Within DFT-r2SCAN, trigonal PtGe₄ in P3₁21 is found to have an elastic stiffness constant C33 of 185.8 GPa, an elastic stiffness constant C44 of 63.35 GPa, a Poisson's ratio (Hill) of 0.258, a polycrystalline longitudinal elastic wave velocity vl of 4.518 km/s, a S-wave velocity of the polycrystalline material of 2.579 km/s and an elastic Debye temperature θD of 325.5 K.

Within DFT-r2SCAN, tetragonal HfZrN₂O in I4mm is found to have an elastic stiffness constant C33 of 282.2 GPa, an elastic stiffness constant C44 of 20.00 GPa, a Poisson's ratio (Hill) of 0.380, a polycrystalline longitudinal elastic wave velocity vl of 6.109 km/s, a S-wave velocity of the polycrystalline material of 2.685 km/s and an elastic Debye temperature θD of 347.8 K.